Simulation summary

tetragonal MoSi2 in I4/mmm, point defect V(Si) | RPBE + dilute-defect thermodynamics (remark: the same calculation in r2SCAN missed its lab check on diffusion in compounds; may not be converged with the cell's size) | effective formation energy at 300 °C in the stoichiometric crystal: 2.11 eV | apparent defect formation energy at 300 °C, 0.2 at.% excess Mo: 0.50 eV | apparent defect formation energy at 300 °C, 0.2 at.% excess Si: 3.17 eV